crystal; symmetry; system; theory; remark; result
pyrite-type MgTe2(110) slab; Pa-3, #205; 12.4 Å slab; DFT (PBEsol); -; ionization energy 4.75 eV
AuPd2InSn2 intermetallic; -; thin film exposing the (10-10) face, thickness ≈ 12 Å, indices referred to the ordered cell, Pb substituted for the outermost Sn; DFT (r2SCAN); -; computed energy gap 0.00 eV
Bi1 C1 Y3; P4/mbm, #127; -; DFT (r2SCAN); -; mean atomic volume 23.7 Å³/atom
BeHgZnTe3; Imm2; (010) surface, 6.4 Å film; sX-LDA; -; computed minimum direct energy gap 1.652 eV
Ca2Pd6Sb; C2/m; -; DFT (r2SCAN); -; "a-axis length 9.892 angstrom; length of lattice vector b 5.683 angstrom; cell parameter along the c axis 6.301 angstrom; mass density 8.135 g/cm³; mean distance to the closest neighbouring atom 2.680 angstrom; β angle of the conventional unit cell 104.4 degrees"
ScAl2GaO6; R3; -; DFT (PBEsol); -; "C33 342.6 GPa; C44 102.4 GPa; ω_max(Γ) of the simulation cell 685.1 1/cm; Poisson's ratio (Voigt–Reuss–Hill average) 0.289; longitudinal wave speed c_L in a polycrystal 8.841 km s⁻¹; isotropic aggregate V_S 4.813 km s⁻¹"
TiMoAl2; Imm2; (010) surface, 8.4 Å film; r2SCAN+D3(BJ)-ATM; -; surface formation energy 2.21 J/m2
As1 N1 Zr2; -; thin film exposing the (110) face, film thickness ~8 Å, {100}-oriented with respect to the parent cubic axes, P in place of the outermost As; DFT (r2SCAN); doubtful; density of states within about 0.2 eV of the Fermi energy 0.488 states/eV per atom
Pd2NiAu; R-3m; -; MACE-MPA-0 (machine-learned potential); -; lowest optical phonon frequency at Γ (imaginary shown as negative) 53.65 1/cm
tungsten chromium boride (W3CrB4); Imm2, #44; (100) surface plane, 7.7 Å slab; DFT (r2SCAN); -; density of states within about 0.2 eV of the Fermi energy 0.601 states/eV per atom
Cd6 S3 Se2 Te5 Zn4; Pm, #6; -; Stillinger-Weber (force field); -; B_0 59 GPa
WCr intermetallic; -; thin film exposing the (001) face, t ≈ 12 Å, outermost W atoms replaced with Mo; HISS; -; electron work function 3.79 eV
Cd6ZnS7; F222; -; hybrid DFT (HSE06); -; "computed widest DOS gap near the Fermi level E_F 2.191 eV; computed electronic gap between occupied and empty levels 2.191 eV"
calcium palladium germanide (CaPdGe); P2_1/c, #14; -; DFT (LDA); -; density of states within about 0.4 eV of the Fermi energy 0.399 states/eV per atom
WPd5Cu4 intermetallic; P4/mmm, #123; (101) surface plane, 11.0 Å slab; hybrid DFT (HSE06); -; density of states within about 0.2 eV of the Fermi energy 0.334 states/eV per atom
platinum bismuth selenide (PtBi2Se); R-3m, #166; (11-20) surface plane, 7.9 Å slab; DFT (r2SCAN); -; computed energy gap 0.00 eV
La2AgCu; P4/mmm; -; WC; -; "density of states within about 0.2 eV of the Fermi energy 1.080 states/eV per atom; average band velocity magnitude at E_F 3.554 10⁵ m/s"
zirconium titanium niobium nitride (ZrTiNb2N4); P3m1, #156; V_N (q = 0) defect (next to 3 Nb and 3 Zr), 32-atom supercell; hybrid DFT (HSE06); -; density of states within about 0.4 eV of the Fermi energy 0.264 states/eV per atom
Ni4Cu5 intermetallic; I4/mmm, #139; Mn_Ni defect, 1 of 12 replaced; BEEF-vdW; -; "density of states within about 0.4 eV of the Fermi energy 0.925 states/eV per atom; spin polarization around the Fermi energy -14.42 %; total spin moment per cell 5.503 μB; highest spin moment of any atom 3.436 μB"
gold indium tin antimonide (Au4InSn2Sb); Pmm2, #25; -; r2SCAN+D3(BJ)-ATM; -; E_form -0.11 eV/atom
Ti8Ta2Rh; P-1; Nb substituting for Ti (next to 1 Rh, 1 Ta and 9 Ti), 1 in 24; PET-OMat-S (machine-learned potential); -; ΔE_sub 0.12 eV
LiZrPtGa; F-43m; (110) surface, 8.9 Å film; BEEF-vdW; -; computed energy gap 0.00 eV
hcp Ba; P63/mmc; (10-10) surface, 11.3 Å film; MACE-MPA-0 (machine-learned potential); -; surface formation energy 0.26 J/m2
tantalum niobium phosphide (Ta3Nb5P8); Cm, #8; -; r2SCAN+SOC; -; density of states within about 0.4 eV of the Fermi energy 0.193 states/eV per atom
SrLaY2Co intermetallic; P4/mmm, #123; Y_Sr (q = 0) defect, 30-atom supercell; r2SCAN+rVV10+SOC; -; density of states within about 0.4 eV of the Fermi energy 1.131 states/eV per atom
LiNbO3-type ZnSnO3; -; Au_Sn defect, 1 of 8 replaced; DFT (LDA); -; "total spin moment per cell 0.998 μB; highest spin moment of any atom 0.392 μB"
calcium copper oxide (CaCu2O3); Pmmn, #59; Au_Cu defect, 1 of 16 replaced; r2SCAN+D3(BJ)+SOC; doubtful: it includes the strain energy of another functional's geometry; ΔE_sub 1.46 eV
S4 Se2 Sn2 V1; C2/m, #12; free-standing 2D crystal, layer count 1; DFT (LDA); -; "density of states within about 0.2 eV of the Fermi energy 0.556 states/eV per atom; spin polarization around the Fermi energy 79.65 %; highest spin moment of any atom 0.984 μB"
gallium sulfide (Ga2S3); I4_1md, #109; Ge_Ga defect, 1 of 16 replaced; DFT (LDA); -; "total spin moment per cell 0.999 μB; highest spin moment of any atom 0.141 μB"
calcium iridium silver carbide (Ca2IrAgC); P4/mmm, #123; Xe_i (q = 0) defect, 30-atom supercell; r2SCAN+SOC; -; density of states within about 0.4 eV of the Fermi energy 0.324 states/eV per atom
Ir4Zn5; I4/mmm; (110) surface, 22.5 Å film; hybrid DFT (HSE06); doubtful: it includes the strain energy of another functional's geometry; surface formation energy 2.41 J/m2
CuSn2 intermetallic; Pnma, #62; (100) surface plane, 5.3 Å slab; SG4; -; electron work function 4.07 eV